When the (001) facet of TiGeO$_4$ [P2$_1$/c] (7.4 Å film) is calculated with CHGNet 0.3.0 (machine-learned potential), the surface energy per unit area is 0.82 J/m2.